crystal, symmetry, system, method, remark, result
RhAl, Pm-3m, "in tension along [110], other stresses relaxed", DFT (r2SCAN), not checked against measurements; approximate; only a few wavevectors were tested, Cauchy stress at the first lattice instability (elastic type) 19.1 GPa; engineering strain at which the crystal first becomes unstable in tension 7.5 %
Ag, "Fm-3m, cubic", "under (001)[110] shear, all other stress components relaxed", DFT (r2SCAN), not checked against measurements; approximate; only a few wavevectors were tested, Cauchy stress at the first lattice instability (elastic type) 4.10 GPa; engineering shear strain at the onset of instability 12.7 %
Os, "P63/mmc, hexagonal", "stretched along [10-10], otherwise unconstrained", DFT (r2SCAN), not checked against measurements; approximate; only a few wavevectors were tested, Cauchy stress at the first lattice instability (soft-phonon type) 51.8 GPa; engineering strain at which the crystal first becomes unstable in tension 13.7 %
ZrN, "Fm-3m, cubic", "stretched along [100] with all other stress components relaxed to a constant 4 GPa hydrostatic pressure, stress and strain in excess of their hydrostatic values", DFT (r2SCAN), not checked against measurements; approximate; only a few wavevectors were tested, Cauchy stress at the first lattice instability (soft-phonon type) 30.9 GPa; engineering strain at which the crystal first becomes unstable in tension 9.5 %
RuSi, "Pm-3m, cubic", "compressive loading in the [110] direction, uniaxial stress state", DFT (r2SCAN), "not checked against measurements; run without spin, though a magnetic state lies lower at the highest stress; approximate; only a few wavevectors were tested", Cauchy stress at the first lattice instability (soft-phonon type) 30.5 GPa; engineering compression strain at which the crystal first becomes unstable 8.1 %